Calculated properties

r²SCAN gives WRu7 in P-6m2 a percent a-axis strain at 1% volumetric strain of 0.35 and a % change in c per 1% change in cell volume of 0.30.
r2SCAN+rVV10 gives Bi4InSe7 in P-3m1 a percent a-axis strain at 1% volumetric strain of 0.20 and a % change in c per 1% change in cell volume of 0.61.
r²SCAN predicts that chalcopyrite-type AgFeS2 has a percent a-axis strain at 1% volumetric strain of 0.27 and a % change in c per 1% change in cell volume of 0.46.